Compound & Symmetry & Case & Functional & Remark & Result \\
\hline
FeGaF6 & R-3 & at 300 K & r2SCAN+U & - & lattice thermal conductivity (a) 7.4 W/(m K); lattice thermal conductivity (b) 7.4 W/(m K); lattice thermal conductivity (c) 11 W/(m K) \\
La2TeO6 & P212121 & - & DFT (r2SCAN) & - & rms displacement along one axis at 0 K (La) 0.033 Å; rms displacement along one axis at 0 K (Te) 0.029 Å; rms displacement along one axis at 0 K (O) 0.059 Å \\
TaBa$_2$O$_5$ & Pnma, #62 & - & DFT (r2SCAN) & without LO-TO splitting & highest zone-center phonon frequency 795 cm-1 \\
IrCuSiS$_4$ & Imma, #74 & holes & r2SCAN + SOC & The undoped crystal's own electrons and holes change the coefficient by 10 μV/K or more up to 10¹⁸ per cm³ at 900 K, and the second set's often at heavier doping and lower temperature too. Those values hang on the gap, and on giving electrons and holes the same relaxation time. r2SCAN usually makes a gap too narrow. HSE06 gives these bands a gap of 2.05 eV & Seebeck coefficient at 300 K (doping 1e+18 per cm³) 706 μV/K; Seebeck coefficient at 300 K (doping 1e+19 per cm³) 508 μV/K; Seebeck coefficient at 300 K (doping 1e+20 per cm³) 311 μV/K; Seebeck coefficient at 300 K (doping 1e+21 per cm³) 127 μV/K \\